Calculations on a pair of neutral S and Mn atoms in vacuum (lowest electronic state found, unrestricted calculation) with scalar-relativistic r²SCAN yield a difference between the numbers of majority- and minority-spin electrons at 1.1 Å of 5, a difference between the numbers of majority- and minority-spin electrons at 1.2 Å of 5, a difference between the numbers of majority- and minority-spin electrons at 1.3 Å of 5, a difference between the numbers of majority- and minority-spin electrons at 1.4 Å of 5, a difference between the numbers of majority- and minority-spin electrons at 1.5 Å of 5 and a difference between the numbers of majority- and minority-spin electrons at 1.6 Å of 5.
Calculations on an isolated pair of neutral Ar and As atoms (lowest electronic state found, spin-unrestricted) with scalar-relativistic ωB97M-V (remark: unlike r2SCAN's) yield a difference between the numbers of majority- and minority-spin electrons at 0.3 Å of 1 and a difference between the numbers of majority- and minority-spin electrons at 0.8 Å of 1.
Calculations on a pair of neutral Sn and Hg atoms in vacuum (lowest electronic state found, unrestricted calculation) with scalar-relativistic PBE0 (remark: unlike r2SCAN's) yield a difference between the numbers of majority- and minority-spin electrons at 0.4 Å of 0.00.
Calculations on an isolated pair of neutral S and Rh atoms (lowest electronic state found, spin-unrestricted) with scalar-relativistic MP2 (remark: unlike r2SCAN's) yield a difference between the numbers of majority- and minority-spin electrons at 0.9 Å of 1, a difference between the numbers of majority- and minority-spin electrons at 1.4 Å of 1 and a difference between the numbers of majority- and minority-spin electrons at 1.5 Å of 1.
Calculations on a pair of neutral N and Ta atoms in vacuum (lowest electronic state found, unrestricted calculation) with scalar-relativistic CCSD(T) (remark: unlike r2SCAN's) yield a difference between the numbers of majority- and minority-spin electrons at 1.2 Å of 0.00.
Calculations on an isolated pair of neutral Ca and Ga atoms (lowest electronic state found, spin-unrestricted) with scalar-relativistic Hartree-Fock (remark: unlike r2SCAN's) yield a difference between the numbers of majority- and minority-spin electrons at 1.6 Å of 3 and a difference between the numbers of majority- and minority-spin electrons at 2.6 Å of 1.
With scalar-relativistic LDA, we obtain for an isolated pair of neutral Ru and La atoms (lowest electronic state found, spin-unrestricted) (remark: unlike r2SCAN's) a difference between the numbers of majority- and minority-spin electrons at 0.6 Å of 3 and a difference between the numbers of majority- and minority-spin electrons at 0.7 Å of 3.
With scalar-relativistic r²SCAN, we obtain for an isolated pair of neutral P and La atoms (lowest electronic state found, spin-unrestricted) a difference between the numbers of majority- and minority-spin electrons at 0.25 Å of 4, a difference between the numbers of majority- and minority-spin electrons at 0.35 Å of 0.00, a difference between the numbers of majority- and minority-spin electrons at 0.4 Å of 0.00, a difference between the numbers of majority- and minority-spin electrons at 0.45 Å of 0.00, a difference between the numbers of majority- and minority-spin electrons at 0.5 Å of 2 and a difference between the numbers of majority- and minority-spin electrons at 0.6 Å of 2.